Calculated properties

amorphous InGaZnO4, 17 O atoms (those within 4 Å of the defect) at an O vacancy holding one H (charge -1; as H on metal; the missing O was bonded to 1 In, 1 Ga and 1 Zn; nearest metals In at 1.5 Å, Ga at 1.6 Å, Ga at 2.6 Å, Ga at 3.5 Å and Ga at 3.6 Å) | r²SCAN (remark: not checked against measurements; a learned potential made the glass; the structure isn't a minimum in HSE06; metals trap two of the electrons, and in HSE06 such forms are almost never as stable as charge +1; without the cell's charged background, about 0.2 eV higher per unit of positive charge) | mean initial-state O 1s binding-energy shift (relative to the same atoms without the defect) -0.21 eV